MgSnO2 (100) (P4/nmm, No. 129) (slab thickness = 9.3 Å) was studied in PBE, where its ionisation energy equals 4.92 eV.
Within r2SCAN, Hf_Ta in TaK3O8 (I-42m, No. 121) (1 of 4 replaced) is found to have a total spin magnetic moment of the cell of 1 μB and a largest local magnetic moment (spin contribution) of 0.097 μB.
CdHgSe2 (P3m1) was studied in Stillinger-Weber (force field), where its average volume per atom equals 27.9 A^3/atom.
Within PBEsol, Cu2Sb-type manganese aluminum germanide (100) (slab thickness = 5.8 Å) is found to have a total magnetic moment per atom of 0.73 μ_B/atom.
Within HSE06@PBE, neutral V_S (next to 4 Cd) in ordered Mg0.25Cd0.75S (Amm2, No. 38) (32-site supercell) is found to have a theoretical maximum bandgap in the neighbourhood of the Fermi energy of 2.030 eV and a theoretical E_LUMO − E_HOMO of 2.030 eV.
GaYO3 (R3c, No. 161) was studied in PBE, where its average volume per atom equals 11.7 A^3/atom.
Within GLLB-SC, Tl9SbAs2S9 (P3m1, No. 156) is found to have a theoretical energy band gap of 2.60 eV.
Within LDA, a sheet of orthorhombic GeS (Pnma) (2 layers) is found to have an energy of cleavage of 0.59 J m-2.
Ge substituting for Bi in K2AgBi (Cmcm) (12.5% Ge) was studied in HSE06, where its theoretical E_LUMO − E_HOMO equals 0.788 eV, its total spin magnetic moment of the cell equals 1 μB and its largest local magnetic moment (spin contribution) equals 0.250 μB.
Mo3V (010) (Cmmm, No. 65) (slab thickness = 8.8 Å) was studied in PET-OMAD-S (machine-learned potential), where its surface energy equals 2.93 J m-2.
Within PBE+D3, As_Ge (site 4 of 9) in ordered Ge0.9Si0.1 (R3m, No. 160) (1 of 36 replaced) (remark: doubtful: it includes the strain energy of another functional's geometry) is found to have an energy of substitution of 0.19 eV.
Within r2SCAN, zinc blende gallium antimonide (110) (F-43m, No. 216) (slab thickness = 17.3 Å) is found to have an ionisation energy of 4.65 eV. As measured, it has an ionisation energy of 4.76 eV (single crystal, (110) face, photoelectric threshold).
Ni2Pt2Co (010) (Imm2, No. 44) (slab thickness = 3.6 Å) was studied in r2SCAN, where its total magnetic moment per atom equals 0.94 μ_B/atom.
Neutral Bi_Fe in rhombohedral bismuth ferrite (30-site supercell) was studied in r2SCAN, where its average outward breathing displacement of the defect's nearest neighbours equals 0.240 Å and its max. displacement of host atoms equals 0.301 Å.
Within PBEsol, ordered LiLaIn5.5Ga0.5 (Fmm2, No. 42) is found to have a density of states within about 0.4 eV of the Fermi energy of 0.458 states/eV per atom and a ΔE_mix vs. P4/mmm LiLaIn6 and P4/mmm LiLaGa6 of 8.284 meV per atom.
B2NP (11-20) (R3m, No. 160) (slab thickness = 7.2 Å) was studied in HSE06@PBE, where its ionisation energy equals 5.42 eV.